Calculated properties

Calculations on a surface Si atom (bonded to 3 O, and to S of the adsorbate; 1.4 Å below the adsorbate-free surface's top heavy atom) beside reacted atomic S (turned into HOS (with OH from the slab, on Si)) on α-cristobalite SiO2(101) with 4.9 single silanols per nm² (coverage 0.61 per nm²) with r2SCAN on r2SCAN+rVV10 geometries (remark: other products may be lower) yield a Bader charge on Si in the ground state of 3.10 e and a q_Bader(Si) with the core hole (hole charge included) of 2.85 e.